DFT results

gaseous SiH(OMe)⁺, doublet, cation of: hydrido(methoxo)silicon | ωB97X-D3(BJ) | Hirshfeld charge on Si: 0.82 e | net Hirshfeld charge on the single-atom hydrogen ligand of the central silicon: 0.05 e | total Hirshfeld charge of the OCH₃ ligand: 0.13 e | Hirshfeld atomic spin population of silicon: 0.70 | spin population (Hirshfeld) of the terminal hydrogen attached to the central silicon: 0.17 | Hirshfeld ρ_spin(OCH₃): 0.13
orthorhombic SrNiIn4 (space group Cmcm), r2SCAN-relaxed structure, a < c < b | hybrid DFT (HSE06) | Fermi velocity averaged over the Fermi surface: 9.41 ×10⁵ m/s
α-quartz SiO2, substitutional germanium on the silicon site paired with substitutional boron on the silicon site, charge 0, spin 1/2, about C1 symmetry, nucleus: Si with 4 O at 1.61 to 1.62 Å, 3.33 Å from the atom with the most spin | hybrid DFT (HSE06) (remark: the isotropic part lacks core polarization) | weakest principal silicon-29 hyperfine coupling: 0.46 MHz | median-magnitude eigenvalue of A(²⁹Si): 0.47 MHz | ²⁹Si HF tensor principal value Aii (largest in magnitude): -0.69 MHz
3C-SiC crystal (F-43m) with 1.8×10²¹ arsenic atoms per cubic centimeter incorporated on 3.7% of its carbon sites, neutral dopants in a periodic supercell, undoped r2SCAN lattice parameters, without SOC | TASK on r2SCAN geometries (remark: not checked against measurements) | EF − EC: 0.725 eV
glassy InGaZnO4, H atom (neighbours Zn at 1.65 Å (which has 4 O), Zn at 1.67 Å (3 O); nearest O at 2.68 and 2.70 Å) at an O vacancy holding one H (charge +1; as H on metal; the missing O was bonded to 2 Ga and 1 Zn; nearest metals Zn at 2.2 Å, Ga at 2.2 Å, Ga at 2.4 Å, Zn at 2.8 Å and Ga at 3.2 Å) | DFT (r2SCAN) (remark: such values missed their lab check, which had only other elements; a learned potential made the glass) | ²H QCC (C_Q): 0.072 MHz | EFG tensor asymmetry: 0.26
SiO2 on 3C-SiC(001), mean line of the regular Si atoms inside the amorphous SiO2 in a stack | PBEsol ΔSCF on HSE06 geometries (remark: one small model of the interface; includes this model's interface dipole) | core-level Si 2p binding energy (from the valence band maximum of 3C-SiC, calibrated to one measured line): 102.10 eV
rutile SnO2 (space group P42/mnm), In on Sn's site next to Sb on Sn's site, charge 0 | DFT (r2SCAN) | mean QTAIM charge q(O) of 2 atoms 1.3 Å from the centre of the defect: -1.28 e | mean QTAIM charge q(O) of 4 atoms 2.6 Å from the centre of the defect: -1.28 e | mean QTAIM charge q(O) of 2 atoms 3.4 Å from the centre of the defect: -1.28 e | mean QTAIM charge q(O) of 2 atoms 3.5 Å from the centre of the defect: -1.28 e | mean QTAIM charge q(O) of 2 atoms 3.9 Å from the centre of the defect: -1.29 e | mean QTAIM charge q(Sn) of 2 atoms 4.8 Å from the centre of the defect: 2.58 e
gaseous Fe(dmbd), name: (2,3-dimethylbutadiene)iron | B2GP-PLYP-D3(BJ)//ωB97X-D3(BJ) (remark: not checked against measurements) | VIE: 6.56 eV | electron affinity (vertical): 0.32 eV